First-principles data

| Formula | Symmetry | System | Theory | Remark | Result | observed |
|---|---|---|---|---|---|---|
| SnNiBaGe<sub>2</sub> | I4mm, No. 107 | - | SevenNet-l3i5 (machine-learned potential) | - | formation energy -0.45 eV/atom | - |
| N | P63/mmc | at 1.5 GPa | DD-PBE0 | - | onset energy of strong light absorption (abs. coeff. 10/μm) 14.01 eV; reflectivity R(λ = 589 nm) 2.054 %; n(589 nm) 1.335; extinction coefficient at 589 nm 0.000; n(193 nm) 1.367; extinction coefficient at 193 nm 0.000 | N2 (solid) at ambient pressure: refractive index = 1.22 (at 488 nm, 60 K) |
| Mn2V2Se3S3 | Pm | - | r²SCAN | doubtful: the result may have an error that comes from the set-up or the analysis | average distance from the Mn site to its first coordination shell 2.597 Å | - |
| Cu<sub>3</sub>Mo | Fm-3m, No. 225 | - | vdW-DF2 | - | electronic density of states near the Fermi level (within about 0.2 eV) 0.808 states/eV per atom; average v<sub>F</sub> 2.531 10⁵ m/s | - |
| CrIBr<sub>2</sub> | C2, No. 5 | ferromagnetic order | r2SCAN+rVV10 | - | formation energy -1.18 eV/atom | CrIBr2 (phase not stated): formation enthalpy = -79 kcal/mol (298 K) |
| Cr3Te4 | R-3 | - | GGA-PBEsol | - | Voigt–Reuss–Hill shear modulus 18.72 GPa; Hill-averaged Young's modulus 50.15 GPa; elastic stiffness constant C<sub>11</sub> 85.42 GPa; elastic stiffness constant C<sub>12</sub> 32.72 GPa; elastic stiffness constant C<sub>13</sub> 43.82 GPa; elastic stiffness constant C<sub>33</sub> 59.99 GPa | - |
| SnTi<sub>5</sub> | Cmmm, No. 65 | - | HISS | - | incompressibility 124 GPa | - |
| HfReSe3Te | Pm | - | HSE | - | computed energy band gap 0.00 eV | - |
| rock-salt AlN | - | -1% strain applied along the [110] axis | GGA-PBEsol | - | m<sub>h</sub>* (harmonic average over directions) 0.593 m_e; energy difference ΔE with respect to the unstrained lattice 1.520 meV/atom; tension-positive uniaxial stress -5.771 GPa | - |
| Al<sub>9</sub>CuAg<sub>2</sub> | C2/m, No. 12 | - | HISS+SOC | - | electronic density of states near the Fermi level (within about 0.4 eV) 0.254 states/eV per atom | - |
| tetragonal Y₂MnPd₄As₃ | P4̄m2, No. 115 | - | HSE | - | computed energy band gap 0.00 eV | - |
| Pb<sub>3</sub>SnS<sub>2</sub>SeTe | I4mm, No. 107 | - | HSE | - | computed energy band gap 0.16 eV | - |